First-principles data

Mg in place of one Mo atom 2.4 Å below the Si-terminated hexagonal MoSi2(10-11) surface by rev-vdW-DF2 (remark: this method missed its lab check on pure metals; metastable, as a structure with a displaced host atom lies lower) => Mg_Mo defect formation energy with chemical potentials from solid Mg and solid Mo 2.32 eV, impurity segregation energy, E(this site) − E(same site type 4.6 Å deep) -0.24 eV
reaction Co(acac)3* → Co(acac)2* + acac* on Co/Si-terminated CoSi(100) precovered with 14.1 Si per nm², 1.56 nm² cell, acac: acetylacetonate by RPBE//rev-vdW-DF2 (remark: the surface itself rearranges; the reactant is unbound in this method, so this means little; the top lies below the separated reactants or products) => Ea from the adsorbed reactant -0.46 eV
3C-SiC (F-43m), B on Si's site next to C on Si's site, 3C polytype, charge 0, spin 1/2, about Cs symmetry, nucleus: Si with 4 C at 1.88 to 1.92 Å, 4.32 Å from the atom with the most spin by PBEsol on HSE06 geometries => ∫(ρ↑ − ρ↓) dV over the atom's Voronoi cell 0.010 electrons
wurtzite GaN, complex formed by a boron dopant on a gallium site and interstitial fluorine, charge 0, spin 1/2, about Cs symmetry, nucleus: N with 4 Ga at 1.90 to 1.96 Å, 2.63 Å from the atom with the most spin, mean of 2 alike by DFT-HSE06 => local p-channel spin population (PAW-sphere projection) 0.021 electrons
cubic Y₂O₃ (Ia3̄), complex formed by a zirconium dopant on an yttrium site and an oxygen interstitial, q = +1, point group C1 by PBEsol at r2SCAN's lattice => length of the defect's O-O bond 1.467 Å
alpha-quartz SiO₂ (P3₂21), complex formed by a hafnium dopant on a silicon site and interstitial lithium, charge 0, spin 1/2, about C2 symmetry, nucleus: O with 1 Si at 1.59 Å, 1 Li at 1.82 Å and 1 Hf at 2.04 Å, 2.04 Å from the atom with the most spin, mean of 2 alike by PBEsol on HSE06 geometries (remark: this charge is never the stable one) => ¹⁷O isotropic hyperfine coupling constant -30.5 MHz, axial component of the ¹⁷O hyperfine tensor, (A∥ − A_iso)/2 -3.75 MHz, ¹⁷O quadrupolar coupling constant CQ -2.75 MHz, ∫(ρ↑ − ρ↓) dV over the atom's Voronoi cell 0.062 electrons
Ge interstitial in a-Ir₄₅Ta₅₅, relaxed from the largest voids, site-averaged by RPBE on r2SCAN geometries (remark: the same calculation in r2SCAN missed its lab check; a learned potential made the glass; some hops end in hardly any well; single hops understate the barrier to diffusion) => lowest hopping barrier (single jump) 1.14 eV
In-Ga-Zn oxide (amorphous, 3:1:2 metal atomic ratio), O atom (bonded to 3 In and 1 Ga; 3.69 Å from the defect) at interstitial H (charge -1; as a hydroxyl; nearest metals Ga at 2.6 Å, In at 2.7 Å, In at 2.7 Å, Zn at 2.8 Å and Zn at 2.8 Å) by LAK on r2SCAN geometries (remark: such values missed their lab check; a learned potential made the glass; metals trap two of the electrons, and in HSE06 such forms are almost never as stable as charge +1; includes a lasting rearrangement of the glass) => ¹⁷O quadrupolar coupling constant C_Q 2.26 MHz
β-Si3N4 (P63/m), Al on Si's site next to a vacancy of N, on the N site with 3 Si neighbours at a mean 1.74 Å, net spin 1 μB at charge -1 and 0 μB at charge -2 by DD-r2SCAN (remark: the pair isn't bound at some charges; such barriers missed their lab check, and real ones can be far lower) => classical barrier to electron trapping by the defect in charge state -1, from configuration-coordinate curves 0.53 eV, Marcus-theory energy barrier to electron capture, initial charge -1 0.52 eV
the reaction Ir(CH2CHCHCH2)(Cp)* → Ir(Cp)* + CH2CHCHCH2* on Ir(111) precovered with 7.4 O per nm², 1.61 nm² cell by optB88-vdW//rev-vdW-DF2 (remark: the same calculation in rev-vdW-DF2 missed its lab check on clean surfaces' barriers; DFT didn't follow the whole path) => Ea from the adsorbed reactant 0.73 eV, ETS − E(gas-phase reactant) -0.50 eV
monoclinic ZrO₂ (P2₁/c), complex formed by an aluminum dopant on a zirconium site and a hafnium dopant on a zirconium site, charge 0, spin 1/2, about C1 symmetry, nucleus: O with 3 Zr at 2.03 to 2.18 Å, 2.97 Å from the atom with the most spin by r2SCAN on HSE06 geometries (remark: a lower, rearranged state exists) => ¹⁷O quadrupolar coupling constant CQ -0.98 MHz, ∫(ρ↑ − ρ↓) dV over the atom's Voronoi cell 0.026 electrons
hydrogen-passivated Si₀.₅Ge₀.₅(100)-2×1 surface with a single H bonded to every dimer atom, etch step (*Ge)2(*SiH)Ge• + C2F6(g) → (*Ge)2(*SiH)GeF + CF3(CF2)(g) (the dangling bond taking F from C2F6), simulation box with 1.22 nm² in-plane area by transition-state theory on HSE06-D3(BJ)//r2SCAN+rVV10 with a ωB97M-V cluster correction (remark: r2SCAN+rVV10 missed its lab check on barriers; one random arrangement of the alloy; semilocal DFT tends to lower or remove radicals' barriers) => log10 of the elementary-step rate per free surface site in s⁻¹ from the gas at p = 1 Torr and T = 25 °C -23.7, log10 of the elementary-step rate per free surface site in s⁻¹ from the gas at p = 1 Torr and T = 250 °C -12.4, log10 of the elementary-step rate per free surface site in s⁻¹ from the gas at p = 1 Torr and T = 600 °C -6.1, log10(k/s⁻¹) for barrier crossing from the adsorbed state at 25 °C -15.3, log10(k/s⁻¹) for barrier crossing from the adsorbed state at 250 °C -3.1